Task: estimate the r2SCAN+rVV10 result for a shorted capacitor of tetragonal (P4mm) PbTiO3 (001) between Pt(001) electrodes (17 cation planes thick, ending in PbO, fcc Pt strained to fit the film, abrupt single-domain model, with Ca in place of all the outermost cations at its top interface, polarized toward the top interface) (remark: not checked against measurements; carriers spilled into the film in r2SCAN+rVV10, so barriers and fields reflect a pinned band edge, not the interface).
Answer: out-of-plane zero-field polarization of the structure at the film center 57.7 μC cm⁻² and electric displacement D at the film center 55.0 μC cm⁻²

Task: estimate the r2SCAN+rVV10 result for a shorted capacitor of wurtzite AlN (0001) between N-ended NbN(111) electrodes (8 cation planes thick, rock-salt NbN strained to fit the film, abrupt single-domain model) (remark: not checked against measurements; an electrode reconstructed).
Answer: polarisation perpendicular to the film for its central atomic structure at E = 0, relative to the h-BN-like layered phase 132.3 μC cm⁻², electric displacement D at the film center 129.8 μC cm⁻² and out-of-plane lattice strain in the center of the film relative to bulk under the same in-plane strain -0.2 %

Q: What does r2SCAN+rVV10 give for a shorted capacitor of polar (Pca21) Hf0.5Zr0.5O2 (001) between VN(110) electrodes (8 cation planes thick, ordered alloy, rock-salt VN strained to fit the film, single domain, polarization counted from cubic fluorite) (remark: not checked against measurements; the electrode is strained by up to 6.4%; an electrode reconstructed; an interface reacted)?
A: The polarization along the film normal for the mid-film structure at zero electric field, with respect to cubic fluorite is 52.4 μC cm⁻², the electric displacement D at the film center is 51.6 μC cm⁻² and the out-of-plane lattice strain in the center of the film relative to bulk under the same in-plane strain is -0.1 %.

Q: What does r2SCAN+rVV10 give for the short-circuited Cu(110)/Pca2_1-Hf$_{0.5}$Zr$_{0.5}$O$_2$(001)/Cu(110) heterostructure (8 cation layers, ordered cation arrangement, fcc copper pseudomorphic to the film, single ferroelectric domain, abrupt junctions, P relative to centrosymmetric cubic fluorite) (remark: not checked against measurements)?
A: The polarization along the film normal for the mid-film structure at zero electric field, with respect to cubic fluorite is 58.9 μC cm⁻², the electric displacement D at the film center is 59.3 μC cm⁻², the out-of-plane lattice strain in the center of the film relative to bulk under the same in-plane strain is -0.3 % and the mean bulk cation–anion polar displacement along the out-of-plane direction is 0.29 Å.

Task: estimate the r2SCAN+rVV10 result for the short-circuited V/PbTiO$_3$/V heterostructure (tetragonal P4mm film, all layers (001)-oriented) (16 cation planes thick, ending in TiO2 below and PbO above, bcc V strained to fit the film, abrupt single-domain model, polarized toward the top interface) (remark: not checked against measurements; the electrode is strained by up to 7.9%; carriers spilled into the film in r2SCAN+rVV10, so barriers and fields reflect a pinned band edge, not the interface).
Answer: out-of-plane zero-field polarization of the structure at the film center 96.3 μC cm⁻² and electric displacement D at the film center 96.5 μC cm⁻²

Task: estimate the r2SCAN+rVV10 result for a wurtzite GaN(0001) capacitor with N-terminated WN(0001) electrodes under short-circuit boundary conditions (8-cation-plane slab, WN in the NiAs structure epitaxially strained to the slab, atomically abrupt contacts, no domain walls) (remark: not checked against measurements; an electrode reconstructed).
Answer: polarisation perpendicular to the film for its central atomic structure at E = 0, relative to the h-BN-like layered phase 134.1 μC cm⁻², electric displacement D at the film center 134.3 μC cm⁻² and out-of-plane lattice strain in the center of the film relative to bulk under the same in-plane strain -0.2 %

Task: estimate the r2SCAN+rVV10 result for a shorted capacitor of tetragonal (P4mm) PbZr0.5Ti0.5O3 (001) between Cu(001) electrodes (17 cation planes thick, ending in PbO, ordered alloy, fcc Cu strained to fit the film, single domain) (remark: not checked against measurements; an interface reacted).
Answer: out-of-plane zero-field polarization of the structure at the film center 84.7 μC cm⁻², electric displacement D at the film center 84.6 μC cm⁻² and out-of-plane lattice strain in the center of the film relative to bulk under the same in-plane strain 0.1 %

Task: estimate the r2SCAN+rVV10 result for a shorted metal-ferroelectric-metal structure of Pca2_1 ZrO$_2$(001) with Ti-terminated TiN(111) as top and bottom electrodes (4 cation planes thick, rock-salt TiN strained to fit the film, abrupt single-domain model, polarization counted from cubic fluorite, polarity named as it started) (remark: not checked against measurements; rough, as the film has no bulk-like middle; the film distorted out of its phase).
Answer: polarization along the film normal for the mid-film structure at zero electric field, with respect to cubic fluorite 25.6 μC cm⁻² and out-of-plane lattice strain in the center of the film relative to bulk under the same in-plane strain 0.9 %

Q: What does r2SCAN+rVV10 give for t-PbTiO$_3$(001) (space group P4mm) between Co-terminated CoAl(001) electrodes in short circuit (17 cation layers, PbO-terminated, CsCl-type CoAl strained to match the film, abrupt interfaces, single domain) (remark: not checked against measurements; carriers spilled into the film in r2SCAN+rVV10, so barriers and fields reflect a pinned band edge, not the interface)?
A: The out-of-plane zero-field polarization of the structure at the film center is 83.0 μC cm⁻².

Q: What does r2SCAN+rVV10 give for a shorted HfO$_2$-based FeCAP (Pca21 phase, (001) orientation) with MoSi$_2$(001) electrodes terminated by silicon (8 cation planes thick, tetragonal MoSi2 strained to fit the film, abrupt single-domain model, polarization counted from cubic fluorite) (remark: not checked against measurements)?
A: The polarization along the film normal for the mid-film structure at zero electric field, with respect to cubic fluorite is 62.7 μC cm⁻², the electric displacement D at the film center is 64.5 μC cm⁻², the out-of-plane lattice strain in the center of the film relative to bulk under the same in-plane strain is -0.4 % and the mean bulk cation–anion polar displacement along the out-of-plane direction is 0.29 Å.

Task: estimate the r2SCAN+rVV10 result for a shorted capacitor of polar (Pca21) Hf0.5Zr0.5O2 (001) between Mo(110) electrodes (8 cation planes thick, ordered alloy, bcc Mo strained to fit the film, abrupt single-domain model, polarization counted from cubic fluorite, with 1/2 O added for each outermost cation at its top interface, polarized toward the top interface) (remark: not checked against measurements).
Answer: polarization along the film normal for the mid-film structure at zero electric field, with respect to cubic fluorite 54.0 μC cm⁻², electric displacement D at the film center 53.8 μC cm⁻², out-of-plane lattice strain in the center of the film relative to bulk under the same in-plane strain 0.0 % and mean bulk cation–anion polar displacement along the out-of-plane direction 0.29 Å

Q: What does r2SCAN+rVV10 give for a parallel-plate capacitor of wurtzite-type GaN(0001) with both Rh(111) plates grounded (8-cation-layer film, fcc Rh electrodes strained to the film's lattice, monodomain, sharp interfaces) (remark: not checked against measurements)?
A: The polarisation perpendicular to the film for its central atomic structure at E = 0, relative to the h-BN-like layered phase is 134.3 μC cm⁻², the electric displacement D at the film center is 134.7 μC cm⁻², the out-of-plane lattice strain in the center of the film relative to bulk under the same in-plane strain is 0.0 % and the mean bulk cation–anion polar displacement along the out-of-plane direction is 0.64 Å.